Compound; Symmetry; Case; Functional; Remark; Result
CaBi2O6; P-31m; -; HSE06; -; average volume per atom 14.8 Å3/atom
CoPtNi₂Si₅; P3m1; -; LDA; doubtful: it includes the strain energy of another functional's geometry; ΔEf -0.48 eV atom⁻¹
CaPdF₄; I4/mcm; substitutional bismuth on the calcium site (BiCa), substitution level 1/4; r2SCAN0; doubtful; theoretical widest DOS gap near the Fermi level EF 1.693 eV
Pd5AuIn2; I4/mmm; neutral Pd vacancy (next to 2 Au, 4 In and 6 Pd), 32-atom cell; PBEsol; -; mean density of states in a window of roughly ±0.4 eV centred on EF 0.497 states/eV per atom
YMnRuC₂; I4̄m2; substitutional cobalt on the ruthenium site (CoRu), substitution level 1/5; PET-OMat-S (machine-learned potential); -; substitution energy E_sub -0.78 eV
(110)-oriented Ag₂HgGeS₂Se₂ surface; Fmm2; film thickness 5.8 Å; r2SCAN+SOC; doubtful: it includes the strain energy of another functional's geometry; surface energy per unit area 0.41 J m⁻²
ZrS2I2; C2/m; -; TASK; -; theoretical lowest direct band-gap energy E_dir 2.058 eV
Sc₄As₃S; Cmmm; neutral interstitial arsenic (Asᵢ), periodic cell with 32 atoms; r2SCAN; -; maximum host-atom displacement 2.605 Å
NbWSi3C5; P3m1; Ta substituting for Nb, 1 in 4; PBEsol; -; mean density of states in a window of roughly ±0.4 eV centred on EF 0.299 states/eV per atom
stannite Cu₂CdSnTe₄; -; substitutional molybdenum on the cadmium site (MoCd), substitution level 1/4; PBEsol+DMFT; -; "maximum long-time d-shell magnetic moment in the paramagnetic phase 1.278 Bohr magnetons; largest instantaneous d-shell magnetic moment 2.095 Bohr magnetons"
RbTiSe2; C2/c; (001) surface, 8.3 Å film; GAM; -; CBM depth below vacuum 3.76 eV
Hf2Zr6SiCN4; C2; -; LDA; doubtful: it includes the strain energy of another functional's geometry; ΔEf -1.49 eV atom⁻¹
Sr₆RhPt; P3̄1c; neutral rhodium vacancy (VRh), periodic cell with 32 atoms; r2SCAN; -; "average nearest-neighbor outward relaxation at the defect site 0.131 Å; maximum host-atom displacement 0.132 Å"
Nb₄InC₂Bi; P6̄m2; -; PBEsol; -; average volume per atom 15.9 Å3/atom
(110)-oriented LaNiBi surface; F4̄3m; film thickness 4.7 Å; HSE06; -; CBM depth below vacuum 2.38 eV
W3Cr2; P4/mmm; -; HSE06; -; theoretical VBM–CBM gap 0.00 eV